Simulation summary

| compound | space group | system | theory | remark | result |
|---|---|---|---|---|---|
| NaBaHfBiO6 | #216 | [110] axis strained uniaxially by -1.5% | DFT-PBE | - | strain energy per atom 2.024 meV per atom; σ (uniaxial, tension positive) -2.896 GPa |
| WTe2 | - | 2D form, isotropic in-plane strain of +1% | DFT-PBE | - | strain energy per atom 2.553 meV per atom; avg. in-plane σ2D (tension > 0) 1.061 N/m |
| LiNbO3-type ZnGeO3 | - | (10-10)-plane biaxial strain: +2%, cell clamped out of plane | rigid-ion Morse (force field) | - | strain energy per atom 12.35 meV per atom; average in-plane normal stress (+ tensile, − compressive) 9.936 GPa |
| Li2TaNbO6 | C2 | +1.5% biaxial strain in the (001) plane, other dimensions held | SevenNet-0 (machine-learned potential) | - | strain energy per atom 3.782 meV per atom; average in-plane normal stress (+ tensile, − compressive) 3.173 GPa |
| Mg3Al2O6 | R3m | +0.8% biaxial strain in the (0001) plane | DFT-PBEsol | - | strain energy per atom 1.320 meV per atom; average in-plane normal stress (+ tensile, − compressive) 2.620 GPa |
| WTi3O8 | #12 | +2.25% (010) biaxial strain | DFT (LDA) | doubtful | strain energy per atom 13.22 meV per atom; average in-plane normal stress (+ tensile, − compressive) 8.912 GPa |
| Ti5NbC3N3 | #156 | [1-100] axis strained uniaxially by -2% | GFN1-xTB (tight binding) | - | strain energy per atom 4.062 meV per atom; σ (uniaxial, tension positive) -7.206 GPa |
| InGaSSe | - | sheet, +3% biaxial strain in its plane | PET-OMat-S+D3(BJ) (machine-learned potential) | - | strain energy per atom 13.11 meV per atom; avg. in-plane σ2D (tension > 0) 2.072 N/m |
| ordered K0.5Li0.5BiO3 | #155 | [1-100] axis strained uniaxially by -1% | DFT-PBEsol | - | strain energy per atom 0.662 meV per atom; σ (uniaxial, tension positive) -1.375 GPa |
| ordered Al0.75Ga0.25As | #215 | -0.75% (111) biaxial strain | PBE+D3(BJ) | - | strain energy per atom 1.381 meV per atom; average in-plane normal stress (+ tensile, − compressive) -1.226 GPa |
| BaSrTi2O6 | Fm-3m | +3% biaxial strain in the (111) plane, other dimensions held | rigid-ion Morse (force field) | - | strain energy per atom 26.74 meV per atom; average in-plane normal stress (+ tensile, − compressive) 10.67 GPa |
| KLaC2O6 | #8 | +1.5% (001) biaxial strain | AM05 | - | strain energy per atom 1.613 meV per atom; average in-plane normal stress (+ tensile, − compressive) 1.211 GPa |
| Ca2TiSiO6 | P4/mmm | +0.5% uniaxial strain along [110] | SevenNet-l3i5+D3(BJ) (machine-learned potential) | - | strain energy per atom 0.237 meV per atom; σ (uniaxial, tension positive) 1.451 GPa |
| ferroelectric NaNO2 | - | [010] axis strained uniaxially by +2% | DFT-PBE | - | strain energy per atom 0.706 meV per atom; σ (uniaxial, tension positive) 0.983 GPa |
| β-Lu2Si2O7 | - | [100] axis strained uniaxially by -1.2% | DFT-PBEsol | - | strain energy per atom 1.310 meV per atom; σ (uniaxial, tension positive) -2.620 GPa |
| In3SbP2 | #119 | -0.5% (110) biaxial strain | DFT (LDA) | doubtful: it includes the strain energy of another functional's geometry | strain energy per atom -2.632 meV per atom |
| Fe6SnAs | P-6m2 | -3% biaxial strain in the (0001) plane, other dimensions held | CHGNet 0.3.0 (machine-learned potential) | - | strain energy per atom 15.64 meV per atom; average in-plane normal stress (+ tensile, − compressive) -7.334 GPa |
| ordered Li3OCl0.5Br0.5 | #123 | [001] axis strained uniaxially by +1.2% | DFT (LDA) | - | strain energy per atom 0.432 meV per atom; σ (uniaxial, tension positive) 1.054 GPa |
| WSTe | - | 2D form, isotropic in-plane strain of -1% | DFT-r2SCAN | - | strain energy per atom 3.328 meV per atom; avg. in-plane σ2D (tension > 0) -1.520 N/m |
| TiMoSi2 | #25 | +0.75% (001) biaxial strain | MACE-MPA-0 (machine-learned potential) | doubtful: it relaxed to a cell whose proportions differ from the given one's by over 8% | strain energy per atom 1.581 meV per atom; average in-plane normal stress (+ tensile, − compressive) 2.305 GPa |
| Sr3HfTi2O9 | #123 | [001] axis strained uniaxially by +2.4% | SevenNet-0 (machine-learned potential) | - | strain energy per atom 5.792 meV per atom; σ (uniaxial, tension positive) 5.828 GPa |
| CsCl-type RbCl | - | [110] axis strained by +3.6%, remaining dimensions unchanged | SevenNet-l3i5 (machine-learned potential) | - | strain energy per atom 3.272 meV per atom; σ (uniaxial, tension positive) 0.862 GPa |
| orthorhombic ZnSiN2 | - | -0.5% (001) biaxial strain | PBE+D3(BJ)+U | - | strain energy per atom 0.798 meV per atom; average in-plane normal stress (+ tensile, − compressive) -2.404 GPa |
| MgO | #225 | -2.4% (111) biaxial strain | RPBE | - | strain energy per atom 13.33 meV per atom; average in-plane normal stress (+ tensile, − compressive) -9.075 GPa |
| ordered ScIn0.5Ga0.5O3 | #146 | (0001)-plane biaxial strain: +1.5%, cell clamped out of plane | PW91 | - | strain energy per atom 6.268 meV per atom; average in-plane normal stress (+ tensile, − compressive) 6.156 GPa |
| La2YAl3O9 | P4/mmm | +0.75% biaxial strain in the (001) plane | DFT-r2SCAN | - | strain energy per atom 1.518 meV per atom; average in-plane normal stress (+ tensile, − compressive) 3.014 GPa |
| Fe3NiP4 | #6 | [100] axis strained by +3%, remaining dimensions unchanged | PET-OMAD-S (machine-learned potential) | - | strain energy per atom 11.20 meV per atom; σ (uniaxial, tension positive) 10.21 GPa |
| B2 ScRu | Pm-3m | +3% uniaxial strain along [110], other dimensions held | SevenNet-l3i5 (machine-learned potential) | - | strain energy per atom 8.430 meV per atom; σ (uniaxial, tension positive) 5.218 GPa |
| Li2PNO2 | Cmc21 | +3% biaxial strain in the (010) plane | revPBE+D3(BJ) | - | strain energy per atom 10.63 meV per atom; average in-plane normal stress (+ tensile, − compressive) 5.820 GPa |
| In2Si2O7 | #12 | +2.25% (100) biaxial strain | DFT-PBE | - | strain energy per atom 8.342 meV per atom; average in-plane normal stress (+ tensile, − compressive) 4.965 GPa |
| ordered Ge0.5Si0.5C | #160 | +0.5% (11-20) biaxial strain | GFN1-xTB (tight binding) | - | strain energy per atom 0.757 meV per atom; average in-plane normal stress (+ tensile, − compressive) 2.052 GPa |
| B1 TaC | - | [111] axis strained uniaxially by +1.5% | LAK | doubtful: it includes the strain energy of another functional's geometry | strain energy per atom -1.725 meV per atom |